With BSE on r²SCAN, we obtain for CAsOF7 [Cm] a carbon K-edge XANES linear dichroic signal of 29.40 Mb and a BSE core-exciton binding energy of the first C K-edge peak of 7.4 eV.
Calculations on NaOCN [R3m] with BSE on r²SCAN yield a carbon K-edge XANES linear dichroic signal of 23.00 Mb and a BSE core-exciton binding energy of the first C K-edge peak of 4.9 eV.